Simulation summary

Compound & Symmetry & Case & Functional & Lowest zone-centre optic mode frequency (negative when imaginary) [1/cm] \\
\hline
hcp silver & P63/mmc & -3% biaxial strain in the (0001) plane, other dimensions held & revPBE+D3(BJ) & 78.78 \\